Computed values

According to transition-state theory on rev-vdW-DF2//r2SCAN+rVV10, trimethoxy(propyl)silane adsorbed on (3 NH2 + 1 NH3) per 4 top Al atoms on AlN(0001) (1.00 nm² cell) (remark: not checked against measurements; the polar slab has an unscreened field) has an Arrhenius activation energy for molecular desorption (250 °C) of 0.62 eV, a decadic logarithm of the molecular desorption rate constant in s⁻¹ at 150 °C of 10.8 and a decadic logarithm of the molecular desorption rate constant in s⁻¹ at 250 °C of 12.2.

At the r2SCAN+rVV10 level, the band of the antisymmetric C-H stretch of CH3 bonded to Si (6 modes per cell) at the reacting site after the step Si-H* + SiMe3Cl → Si-SiMe3* + HCl on Si(100)-(2×1), with one H on each dimer atom (1.2 nm² cell) (remark: the product may have lower forms) shows a bond length averaged over the stretching bonds of 1.093 angstrom and a bond-parallel Cartesian force constant k_∥ between the two bonded atoms of 30.2 eV/Å².

At the DFT-r2SCAN level, an O atom (bonded to 2 In and 2 Zn at 2.02 to 2.16 Å) in amorphous InGaZnO4 (defect-free, quenched sample 4) (remark: such values missed their lab check; a learned potential made the glass; the sign means little, as η is near 1) shows a ¹⁷O quadrupolar coupling constant C_Q of 1.70 MHz and an asymmetry η_Q of the quadrupole coupling tensor of 0.92.

According to scalar-relativistic r2SCAN, an isolated system of one neutral sulfur atom and one neutral iodine atom (lowest electronic state found, spin-unrestricted) has a number of unpaired electrons (n_α − n_β) at r = 2 Å of 1 and a number of unpaired electrons (n_α − n_β) at r = 2.2 Å of 1.